Computed values

formula  system  theory  remark  activation barrier from the separately adsorbed reactants [eV]
the reaction CH2CHCH2* + O* → CH2CCH2* + OH* on Ru(0001)  -  r2SCAN+rVV10//rev-vdW-DF2  the same calculation in rev-vdW-DF2 missed its lab check  1.65
the reaction Ir(EtCp)(cod)* + O* → Ir(cyclo[C(CHCH3)CHCHCHCH])(cod)* + OH* on Ir(111)  cod: 1,5-cyclooctadiene  rev-vdW-DF2  this method missed its lab check  1.28
cyclo[C(CHCH3)CHCHCHCHCH]* + O* → cyclo[C(CHCH2)CHCHCHCHCH]* + OH* on Mo(321)  -  optB88-vdW//rev-vdW-DF2  the same calculation in rev-vdW-DF2 missed its lab check  1.30
step in which adsorbed CH2CHCO and adsorbed O react to give adsorbed CH2CCO and adsorbed OH on Rh(111)  -  optB88-vdW//rev-vdW-DF2  the same calculation in rev-vdW-DF2 missed its lab check  1.71
reaction SiBr* + H* → HBr* + Si* on Si-terminated TiSi(210) (axes b < c < a)  -  rev-vdW-DF2  this method missed its lab check; only an estimate, as no saddle converged  1.20
reaction between adsorbed NH2 and adsorbed O giving adsorbed NH and adsorbed OH on Si-terminated C49-TiSi2(021) (indexed with a < c < b)  -  r2SCAN+rVV10//rev-vdW-DF2  the same calculation in rev-vdW-DF2 missed its lab check  0.81
the reaction CH3C(CH3)O* + O* → CH3C(CH2)O* + OH* on Cu(111)  -  r2SCAN+rVV10//rev-vdW-DF2  the same calculation in rev-vdW-DF2 missed its lab check; a lower minimum lies just before the saddle  0.03
HfNCl2* + H* → HfNCl* + HCl* step on the (100) surface of HfN with mixed Hf/N termination  -  RPBE//rev-vdW-DF2  the program warned about an electronic state; freeing the products takes more than this barrier; a much lower path may exist; only an estimate, as no saddle converged; a reactant or product has no intact minimum  3.11